Calculated properties

Formula, Space group, System, observed, Functional, Calculated band gap [eV]
Mo2S3Se3W, "Cm, no. 8", -, -, DFT (PBEsol), 0.72
Ag2AlCu, "Cm, no. 8", "(010)-oriented surface, 5.9 Å film", -, DFT (PBEsol), 0.00
Hf2MgO5, "Cmcm, no. 63", -, -, HSE06@PBE, 6.44
CsRbAu2, P4/mmm, -, -, HSE06 hybrid DFT, 0.50
As2Pt, "C2/m, no. 12", "(001)-oriented surface, 11.0 Å film", bulk As2Pt (Pa-3): band gap = 0.8 eV (thermal gap), DFT (PBEsol), 0.00
FeMnNi2, "Pmmm, no. 47", "(110)-oriented surface, 8.3 Å film", -, WC, 0.00
CrOCl, Pmmn, "sheet, 2 layers", bulk CrOCl (Pmmn): band gap = 2.8 eV (bulk), HSE06 hybrid DFT, 3.32
Cu2Pt, "Immm, no. 71", "(001)-oriented surface, 11.9 Å film", -, DFT (PBE), 0.00